Computed values

Q: What does DFT-PBEsol give for rock-salt WC (remark: without LO-TO splitting)?
A: The top zone-centre optical mode is 422 cm^-1.

Q: What does r2SCAN+D3(BJ)-ATM give for NbAlO4 in P2/c, no. 13 (remark: without LO-TO splitting)?
A: The top zone-centre optical mode is 852 cm^-1.

Q: What does DFT-PBEsol give for Al2Ga3In2P7 in R3m, no. 160 (remark: without LO-TO splitting)?
A: The top zone-centre optical mode is 451 cm^-1.

Task: estimate the DFT-PBEsol result for TaMo4 in R-3m (remark: without LO-TO splitting).
Answer: top zone-centre optical mode 246 cm^-1

Q: What does HSE12 give for LaYSi2 in Amm2, no. 38 (remark: without LO-TO splitting)?
A: The top zone-centre optical mode is 328 cm^-1.

Task: estimate the DFT-PBEsol result for SnHg2GeP4 in I-4, no. 82 (same cell size and shape as Hg2SnGeAs4) (remark: without LO-TO splitting).
Answer: top zone-centre optical mode 297 cm^-1

Q: What does PET-MAD-S 1.6 (machine-learned potential) give for In2Y2S in R-3m, no. 166 ((0001)-plane biaxial strain: +1%) (remark: without LO-TO splitting)?
A: The top zone-centre optical mode is 309 cm^-1.

Task: estimate the DFT (r2SCAN) result for Ba2CN2BrI in Cm (at 6 GPa) (remark: without LO-TO splitting).
Answer: top zone-centre optical mode 2056 cm^-1

Task: estimate the DFT-PBEsol result for VNa3H6 in R-3, no. 148 (same cell size and shape as Na3CrH6) (remark: without LO-TO splitting).
Answer: top zone-centre optical mode 1659 cm^-1

Q: What does PET-OMAD-S (machine-learned potential) give for Cu2ScLa in Fm-3m, no. 225 (remark: without LO-TO splitting)?
A: The top zone-centre optical mode is 159 cm^-1.

Task: estimate the PET-MAD-S 1.6 (machine-learned potential) result for PdLi5 in P-62m, no. 189 (same cell size and shape as Mg5Pd) (remark: without LO-TO splitting).
Answer: top zone-centre optical mode 382 cm^-1

Q: What does SevenNet-0 (machine-learned potential) give for CoSr3O6 in C2/m, no. 12 (remark: without LO-TO splitting)?
A: The top zone-centre optical mode is 572 cm^-1.

Task: estimate the r2SCAN+D3(BJ) result for Ti3WSSe7 in P3m1, no. 156 (same cell size and shape as WMo3SSe7) (remark: without LO-TO splitting).
Answer: top zone-centre optical mode 410 cm^-1

Q: What does DFT-PBEsol give for SrZn2Y in Fm-3m (remark: without LO-TO splitting)?
A: The top zone-centre optical mode is 149 cm^-1.

Q: What does rVV10 give for Al2Mg2S3Te2 in P-3m1, no. 164 ((0001)-plane biaxial strain: -1.6%) (remark: without LO-TO splitting)?
A: The top zone-centre optical mode is 545 cm^-1.

Q: What does hybrid DFT (HSE06) give for TiNa2TeO6 in R3, no. 146 ((0001)-plane biaxial strain: -0.8%) (remark: without LO-TO splitting)?
A: The top zone-centre optical mode is 731 cm^-1.

Q: What does DFT-PBEsol give for MgAgSbO4 in I-4, no. 82 (remark: without LO-TO splitting)?
A: The top zone-centre optical mode is 732 cm^-1.

Q: What does PET-OMat-S (machine-learned potential) give for Ni2PtCo3 in P3m1, no. 156 (remark: without LO-TO splitting)?
A: The top zone-centre optical mode is 282 cm^-1.

Q: What does HISS+SOC give for BaSnV2O8 in P-3m1 (remark: without LO-TO splitting)?
A: The top zone-centre optical mode is 1036 cm^-1.

Task: estimate the DFT-PBEsol result for InZn3LaCa in P3m1, no. 156 (remark: without LO-TO splitting).
Answer: top zone-centre optical mode 192 cm^-1

Task: estimate the DFT-PBEsol result for ZnMgO2 in P-6m2, no. 187 (pressurized to 1.5 GPa) (remark: without LO-TO splitting).
Answer: top zone-centre optical mode 516 cm^-1

Q: What does DFT (r2SCAN) give for Cu3SrBa2O6 in C2/m, no. 12 (+2.4% biaxial strain in (100), no Poisson relaxation) (remark: without LO-TO splitting)?
A: The top zone-centre optical mode is 395 cm^-1.

Q: What does DFT (r2SCAN) give for Ag2SiTeO6 in R3, no. 146 (remark: without LO-TO splitting)?
A: The top zone-centre optical mode is 729 cm^-1.

Task: estimate the DFT (r2SCAN) result for CsNaH2I4 in I422 (remark: without LO-TO splitting).
Answer: top zone-centre optical mode 746 cm^-1

Task: estimate the rVV10 result for Al2S2ClBr in Cm, no. 8 ((010)-plane biaxial strain: -1.2%) (remark: without LO-TO splitting).
Answer: top zone-centre optical mode 531 cm^-1

Q: What does DFT (r2SCAN) give for Sc3La2P4As in Imm2, no. 44 ((010)-plane biaxial strain: +1.6%) (remark: without LO-TO splitting)?
A: The top zone-centre optical mode is 315 cm^-1.

Task: estimate the MACE-MPA-0+D3(BJ) (machine-learned potential) result for Al2YScN4 in P2/m, no. 10 (remark: without LO-TO splitting).
Answer: top zone-centre optical mode 696 cm^-1

Task: estimate the PET-MAD-S 1.6 (machine-learned potential) result for Sr5SSe4 in I4/mmm (at 1 GPa) (remark: without LO-TO splitting).
Answer: top zone-centre optical mode 246 cm^-1

Task: estimate the CHGNet 0.3.0 (machine-learned potential) result for cubic antiperovskite SnCa3O ((111)-plane biaxial strain: +1.5%) (remark: without LO-TO splitting).
Answer: top zone-centre optical mode 168 cm^-1

Task: estimate the r2SCAN+D3(BJ) result for TaPO5 in P4/nmm, no. 129 (remark: without LO-TO splitting).
Answer: top zone-centre optical mode 1191 cm^-1

Q: What does DFT-PBEsol give for Hf2Y2O7 in C2/m, no. 12 (remark: without LO-TO splitting)?
A: The top zone-centre optical mode is 848 cm^-1.

Q: What does hybrid DFT (HSE06) give for SnCoO3 in R-3, no. 148 (remark: without LO-TO splitting)?
A: The top zone-centre optical mode is 643 cm^-1.